| Crystal | System | Theory | Remark | Result |
|---|---|---|---|---|
| bare Cu(111) | reaction SiH2I2 → SiHI2* + H* at a full inhibitor layer of butanethiol (bound by BuSH → C4H9S* + ½ H2; 6.1 per nm²), 1.48 nm² cell, gas at 10 Pa | transition-state theory on optB88-vdW//r2SCAN+rVV10 | not checked against measurements; a higher saddle may lie on the way; an unconfirmed saddle; assumes that the H is carried off; other bonds change too; the inhibitors move aside, over an unknown barrier; with estimated vibrations | log10 of the net rate per site in s⁻¹ at 250 °C, ignoring competing reactions -21.6; log10 of the net rate per site in s⁻¹ at 400 °C, ignoring competing reactions -16.5; log10 of the net rate per site in s⁻¹ at 550 °C, ignoring competing reactions -13.3 |
| pristine TiN(100) | reaction Mo(C6H6)2 → C12H11Mo* + H* (by C-H scission, on the surface's metal atoms) at a full inhibitor layer of acetic acid (bound by AcOH → C2H3O2* + ½ H2; 5.6 per nm²), surface cell area 1.78 nm², p = 10 Pa | transition-state theory on rev-vdW-DF2//r2SCAN+rVV10 | not checked against measurements; a structure isn't fully relaxed; from a constrained structure, not a true saddle; the final products' energy is unknown; with estimated vibrations | log10 of the net rate per site in s⁻¹ at 150 °C, ignoring competing reactions -50.5; log10 of the net rate per site in s⁻¹ at 250 °C, ignoring competing reactions -40.8; log10 of the net rate per site in s⁻¹ at 350 °C, ignoring competing reactions -34.2 |
| (2×1) oxygen-covered W(110) surface (½ ML in threefold sites) | reaction H2 → H* + H*, surface cell area 1.13 nm², p = 10 Pa | transition-state theory on r2SCAN+rVV10 | this method missed its lab check on barriers; assumes that the H is carried off; the saddle may be that of another motion; with estimated vibrations | log10 of the net rate per site in s⁻¹ at 150 °C, ignoring competing reactions 3.2; log10 of the net rate per site in s⁻¹ at 250 °C, ignoring competing reactions 3.3; log10 of the net rate per site in s⁻¹ at 350 °C, ignoring competing reactions 3.4; log10 of the net rate per site in s⁻¹ at 450 °C, ignoring competing reactions 3.5 |
| Al2O3 (amorphous, 7.2 surface F per nm²) | reaction F* + aniline → NHPh* + HF, surface cell area 1.11 nm², p = 10 Pa | transition-state theory on rev-vdW-DF2//r2SCAN+rVV10 | this method missed its lab check on sticking probabilities; includes a rearrangement of the surface; one patch of a glass that a learned potential made; the slab has a lower form | log10 of the net rate per site in s⁻¹ at 150 °C, ignoring competing reactions -13.0; log10 of the net rate per site in s⁻¹ at 250 °C, ignoring competing reactions -7.8; log10 of the net rate per site in s⁻¹ at 350 °C, ignoring competing reactions -4.6; log10 of the net rate per site in s⁻¹ at 450 °C, ignoring competing reactions -3.8 |
| non-crystalline Si3N4 with 4.3 surface NH2 and 4.3 surface NH per square nanometer | reaction NH2* + butanal → N=C4H8* + H2O, surface cell area 1.16 nm², p = 10 Pa | transition-state theory on ωB97M-V//r2SCAN+rVV10 | r2SCAN+rVV10 missed its lab check on sticking probabilities; its edge-sharing tetrahedra may be unusually reactive; one patch of a glass that a learned potential made; the slab has a lower form; with estimated vibrations | log10 of the net rate per site in s⁻¹ at 150 °C, ignoring competing reactions -13.5; log10 of the net rate per site in s⁻¹ at 250 °C, ignoring competing reactions -11.2; log10 of the net rate per site in s⁻¹ at 350 °C, ignoring competing reactions -9.7; log10 of the net rate per site in s⁻¹ at 450 °C, ignoring competing reactions -8.5 |
| a-SiO2 slab with 4.1 surface OH per nm² | reaction [C5H8N2]H* + RuO4 → [C5H8N2]ORuO2(OH)* at a full inhibitor layer of 1,3-dimethylimidazol-2-ylidene (bound by IMe + H* → C5H9N2*; 0.7 per nm²), surface cell area 1.45 nm², p = 10 Pa | transition-state theory on r2SCAN+rVV10 | not checked against measurements; one patch of a glass that a learned potential made; the slab has a lower form; with estimated vibrations | log10 of the net rate per site in s⁻¹ at 150 °C, ignoring competing reactions -5.1; log10 of the net rate per site in s⁻¹ at 250 °C, ignoring competing reactions -4.1; log10 of the net rate per site in s⁻¹ at 350 °C, ignoring competing reactions -3.4 |
| bare Ru(0001) | reaction [C4H10O3P]H* + Ru(EtCp)2 → [C4H10O3P]Ru(EtCp)* + EtCpH (Ru(EtCp)2 = bis(ethylcyclopentadienyl)ruthenium) at a full inhibitor layer of butylphosphonic acid (bound by BuPO3H2 → PC4H10O3* + ½ H2; 5.7 per nm²), 1.57 nm² cell, gas at 10 Pa | transition-state theory on rev-vdW-DF2//r2SCAN+rVV10 | not checked against measurements; from a constrained structure, not a true saddle; the final products' energy is unknown; the reference layer relaxed to a lower form; with estimated vibrations | log10 of the net rate per site in s⁻¹ at 150 °C, ignoring competing reactions -82.4; log10 of the net rate per site in s⁻¹ at 250 °C, ignoring competing reactions -66.9; log10 of the net rate per site in s⁻¹ at 350 °C, ignoring competing reactions -56.4 |
| OH-terminated a-WO3 (4.1 OH/nm²) as a model for tungsten native oxide | reaction O-[C3H9Si]* + MoO2Cl2 → O-MoOCl2(O[C3H9Si])* at a full inhibitor layer of (dimethylamino)trimethylsilane (bound by SiMe3(NMe2) + H* → SiC3H9* + C2H7N; 2.7 per nm²), surface cell area 1.46 nm², p = 10 Pa | transition-state theory on rev-vdW-DF2//r2SCAN+rVV10 | not checked against measurements; one patch of a glass that a learned potential made; the product can fall back, so it assumes a further step that takes 1 s; with estimated vibrations | log10 of the net rate per site in s⁻¹ at 250 °C, ignoring competing reactions -15.9; log10 of the net rate per site in s⁻¹ at 400 °C, ignoring competing reactions -14.2; log10 of the net rate per site in s⁻¹ at 550 °C, ignoring competing reactions -14.1 |
| bare WC(0001), ending in W | reaction SiMe3(NMe2) → SiC4H12N* + CH3* (SiMe3(NMe2) = (dimethylamino)trimethylsilane), surface cell area 0.88 nm², p = 10 Pa | transition-state theory on r2SCAN+rVV10 | this method missed its lab check on sticking probabilities; a lower, reacted state exists; with estimated vibrations | log10 of the net rate per site in s⁻¹ at 150 °C, ignoring competing reactions 3.9; log10 of the net rate per site in s⁻¹ at 250 °C, ignoring competing reactions 2.8; log10 of the net rate per site in s⁻¹ at 350 °C, ignoring competing reactions 1.7; log10 of the net rate per site in s⁻¹ at 450 °C, ignoring competing reactions 0.9 |
| amorphous MoO3 with an OH density of 4.1 nm⁻², as a model of native Mo oxide | reaction O-H* + MoO2Cl2 → O-MoOCl2(OH)*, surface cell area 1.46 nm², p = 10 Pa | transition-state theory on ωB97M-V//r2SCAN+rVV10 | r2SCAN+rVV10 missed its lab check on sticking probabilities; an approximate top, which may be no true saddle; one patch of a glass that a learned potential made; the product can fall back, so it assumes a further step that takes 1 s; with estimated vibrations | log10 of the net rate per site in s⁻¹ at 150 °C, ignoring competing reactions -15.6; log10 of the net rate per site in s⁻¹ at 250 °C, ignoring competing reactions -15.2; log10 of the net rate per site in s⁻¹ at 350 °C, ignoring competing reactions -14.9; log10 of the net rate per site in s⁻¹ at 450 °C, ignoring competing reactions -14.7 |
| a-HfO2 slab with 6.7 surface OH per nm² | reaction O-[C3H9Si]* + Hf(OtBu)4 → O-Hf(OtBu)3* + [C3H9Si]OtBu (Hf(OtBu)4 = tetrakis(tert-butoxo)hafnium) at a full inhibitor layer of (dimethylamino)trimethylsilane (bound by SiMe3(NMe2) + H* → SiC3H9* + C2H7N; 2.5 per nm²), less one molecule per cell,, surface cell area 1.19 nm², p = 10 Pa | transition-state theory on r2SCAN+rVV10 | not checked against measurements; an unconfirmed saddle; crowded by its periodic images; one patch of a glass that a learned potential made; the separated products may be too high; with estimated vibrations | log10 of the net rate per site in s⁻¹ at 150 °C, ignoring competing reactions -16.5; log10 of the net rate per site in s⁻¹ at 250 °C, ignoring competing reactions -14.9; log10 of the net rate per site in s⁻¹ at 350 °C, ignoring competing reactions -13.8 |
| bare Co(0001) slab | reaction [C6H5N]H* + Ru(EtCp)2 → [C6H5N]Ru(EtCp)* + EtCpH (Ru(EtCp)2 = bis(ethylcyclopentadienyl)ruthenium) at a full inhibitor layer of aniline (bound by aniline → C6H6N* + ½ H2; 2.0 per nm²), less one molecule per cell,, surface cell area 1.47 nm², p = 10 Pa | transition-state theory on r2SCAN+rVV10 | not checked against measurements; with estimated vibrations | log10 of the net rate per site in s⁻¹ at 150 °C, ignoring competing reactions -16.0; log10 of the net rate per site in s⁻¹ at 250 °C, ignoring competing reactions -13.1; log10 of the net rate per site in s⁻¹ at 350 °C, ignoring competing reactions -11.2 |
| hydroxylated monoclinic ZrO2(-111), with 4.5 bridging OH per nm² | reaction O-H* + MoO2Cl2 → O-MoO2Cl* + HCl at a full inhibitor layer of acetylacetone (enol) (bound by Hacac + OH* → C5H7O2* + H2O; 3.0 per nm²), less one molecule per cell,, 1.33 nm² cell, gas at 10 Pa | transition-state theory on optB88-vdW//r2SCAN+rVV10 | not checked against measurements; from a constrained structure, not a true saddle; the reference layer relaxed to a lower form; with estimated vibrations | log10 of the net rate per site in s⁻¹ at 250 °C, ignoring competing reactions 4.2; log10 of the net rate per site in s⁻¹ at 400 °C, ignoring competing reactions 4.2; log10 of the net rate per site in s⁻¹ at 550 °C, ignoring competing reactions 4.1 |
| pristine C54-TiSi2(001) | reaction [C2H5O]* + MoO2Cl2 → Cl* + [C2H5O]MoO2Cl at a full inhibitor layer of ethanol (bound by EtOH → C2H5O* + H*; 5.1 per nm²), surface cell area 1.57 nm², p = 10 Pa | transition-state theory on optB88-vdW//r2SCAN+rVV10 | not checked against measurements; from a constrained structure, not a true saddle; other bonds change too; the slab has a lower form; the top may be a constrained point on the way into the layer; with estimated vibrations | log10 of the net rate per site in s⁻¹ at 250 °C, ignoring competing reactions -1.2; log10 of the net rate per site in s⁻¹ at 400 °C, ignoring competing reactions -1.2; log10 of the net rate per site in s⁻¹ at 550 °C, ignoring competing reactions -1.1 |
| Si(100)-(2×1), with one OH and one H on each dimer, and every OH on the same side of the row | reaction OH* + BuSH → SBu* + H2O (BuSH = butanethiol), 1.18 nm² cell, gas at 10 Pa | transition-state theory on optB88-vdW//r2SCAN+rVV10 | r2SCAN+rVV10 missed its lab check on sticking probabilities | log10 of the net rate per site in s⁻¹ at 150 °C, ignoring competing reactions -6.5; log10 of the net rate per site in s⁻¹ at 250 °C, ignoring competing reactions -5.6; log10 of the net rate per site in s⁻¹ at 350 °C, ignoring competing reactions -5.0; log10 of the net rate per site in s⁻¹ at 450 °C, ignoring competing reactions -4.5 |
| a-TiO2 slab with 4.1 surface OH per nm² | reaction [C2H5O]* + MoCl5 → Cl* + [C2H5O]MoCl4 at a full inhibitor layer of ethanol (bound by EtOH + OH* → C2H5O* + H2O; 4.1 per nm²), surface cell area 1.46 nm², p = 10 Pa | transition-state theory on optB88-vdW//r2SCAN+rVV10 | not checked against measurements; from a constrained structure, not a true saddle; in the adsorbed product the ligand only bridges to the surface; one patch of a glass that a learned potential made; the constraint may raise the top; the products lie above the transition state; the separated products may be too high; with estimated vibrations | log10 of the net rate per site in s⁻¹ at 250 °C, ignoring competing reactions 4.1 |